DFT results

1. La₂Ni₃PtSb₄ in P4̄m2, Sb-121 Mossbauer data: r2SCAN average Mössbauer isomer shift (IS) referenced to InSb 1.18 mm/s
2. CuSbOS in Pbcm, 121Sb Mössbauer spectrum: r2SCAN average Mössbauer isomer shift (IS) referenced to InSb -5.96 mm/s
3. La₄Mn₃Sb₈ in I4̄2m, Sb-121 Mossbauer data: r2SCAN+rVV10 average Mössbauer isomer shift (IS) referenced to InSb 0.22 mm/s
4. Rb₂Ba₆Sb₅HO in I4/mcm, Sb-121 Mossbauer data: r2SCAN+rVV10 average Mössbauer isomer shift (IS) referenced to InSb 0.71 mm/s
5. Ba₃Au₂Zn₂Sb₄ in P3̄m1, Sb-121 Mossbauer data: r2SCAN+rVV10 average Mössbauer isomer shift (IS) referenced to InSb 1.05 mm/s
6. Ti10ZnSb5 in I422, 121Sb Mössbauer spectrum: r2SCAN average Mössbauer isomer shift (IS) referenced to InSb 2.33 mm/s
7. YScSb₂ in Pmmn, Sb-121 Mossbauer data: r2SCAN+rVV10 average Mössbauer isomer shift (IS) referenced to InSb 1.36 mm/s
8. La₃Sb₃N in C2/m, Sb-121 Mossbauer data: r2SCAN+rVV10 average Mössbauer isomer shift (IS) referenced to InSb -0.20 mm/s
9. UAuSb2 in P4/nmm, 121Sb Mössbauer spectrum: r2SCAN average Mössbauer isomer shift (IS) referenced to InSb -0.28 mm/s
10. Cu2SbCl6 in C2, 121Sb Mössbauer spectrum: r2SCAN+rVV10 average Mössbauer isomer shift (IS) referenced to InSb -9.00 mm/s
11. ZnTiSb₂O₆ in Pm, Sb-121 Mossbauer data: r2SCAN average Mössbauer isomer shift (IS) referenced to InSb -4.85 mm/s
12. LaRhSb2 in P4/nmm, 121Sb Mössbauer spectrum: r2SCAN+rVV10 average Mössbauer isomer shift (IS) referenced to InSb 0.16 mm/s
13. ZnSn3Sb4 in R3m, 121Sb Mössbauer spectrum: r2SCAN+rVV10 average Mössbauer isomer shift (IS) referenced to InSb -0.71 mm/s
14. Sr2Pt4GeSb3 in P-4m2, 121Sb Mössbauer spectrum: r2SCAN average Mössbauer isomer shift (IS) referenced to InSb 1.39 mm/s
15. Bi7Sb5 in Cm, 121Sb Mössbauer spectrum: r2SCAN+rVV10 average Mössbauer isomer shift (IS) referenced to InSb -2.07 mm/s
16. BaRh5Sb3 in Cmcm, 121Sb Mössbauer spectrum: r2SCAN average Mössbauer isomer shift (IS) referenced to InSb 2.04 mm/s
17. Sc₃TiSb₄ in Cmmm, Sb-121 Mossbauer data: r2SCAN average Mössbauer isomer shift (IS) referenced to InSb 1.28 mm/s
18. CaNi₅Sb₃ in Cmcm, Sb-121 Mossbauer data: r2SCAN average Mössbauer isomer shift (IS) referenced to InSb 2.28 mm/s
19. SnSb₃ in Pmm2, Sb-121 Mossbauer data: r2SCAN+rVV10 average Mössbauer isomer shift (IS) referenced to InSb -2.09 mm/s
20. CaRhSb₂ in P4/nmm, Sb-121 Mossbauer data: r2SCAN average Mössbauer isomer shift (IS) referenced to InSb -0.35 mm/s
21. monoclinic Cu₃SbS₃, Sb-121 Mossbauer data: r2SCAN average Mössbauer isomer shift (IS) referenced to InSb -4.76 mm/s
22. Ca₃Sb₂F in Pnma, Sb-121 Mossbauer data: r2SCAN+rVV10 average Mössbauer isomer shift (IS) referenced to InSb 0.83 mm/s
23. ordered NbRuSb₀.₅As₀.₅ in Pm, Sb-121 Mossbauer data: r2SCAN average Mössbauer isomer shift (IS) referenced to InSb 2.86 mm/s
24. Sr₃Pd₂Sb₄ in C2/m, Sb-121 Mossbauer data: r2SCAN+rVV10 average Mössbauer isomer shift (IS) referenced to InSb -0.09 mm/s
25. SrZn2Sb2 in Amm2, 121Sb Mössbauer spectrum: r2SCAN+rVV10 average Mössbauer isomer shift (IS) referenced to InSb 0.83 mm/s
26. Ca2Au2BiSb in Pm, 121Sb Mössbauer spectrum: r2SCAN+rVV10 average Mössbauer isomer shift (IS) referenced to InSb 0.46 mm/s
27. ordered In₀.₂Al₀.₈Sb in Imm2, Sb-121 Mossbauer data: r2SCAN+rVV10 average Mössbauer isomer shift (IS) referenced to InSb 1.26 mm/s
28. BaPdAuSb₂ in P2₁/m, Sb-121 Mossbauer data: r2SCAN+rVV10 average Mössbauer isomer shift (IS) referenced to InSb -0.12 mm/s
29. Ba2Cu4Sb3As in P-4m2, 121Sb Mössbauer spectrum: r2SCAN average Mössbauer isomer shift (IS) referenced to InSb 0.69 mm/s
30. Sr₂PaScSb₄ in P2/m, Sb-121 Mossbauer data: r2SCAN+rVV10 average Mössbauer isomer shift (IS) referenced to InSb 1.04 mm/s
31. ordered Rb₀.₅K₀.₅PbSb in P3m1, Sb-121 Mossbauer data: r2SCAN+rVV10 average Mössbauer isomer shift (IS) referenced to InSb -0.40 mm/s
32. Ba₂GeSb₂ in C2/m, Sb-121 Mossbauer data: r2SCAN+rVV10 average Mössbauer isomer shift (IS) referenced to InSb 0.06 mm/s